First-principles data

| Formula | Space group | Theory | Density of states within about 0.2 eV of the Fermi level [states/eV per atom] | Shear modulus (Hill average) [GPa] | Young's modulus (Hill average) [GPa] | Poisson's ratio (Hill average) | Longitudinal speed of sound in a polycrystal [km/s] | Transverse speed of sound in a polycrystal [km/s] |
|---|---|---|---|---|---|---|---|---|
| TiFe2Si3 | Cmmm | DFT (LDA) | 0.631 | 87.21 | 225.2 | 0.291 | 7.664 | 4.160 |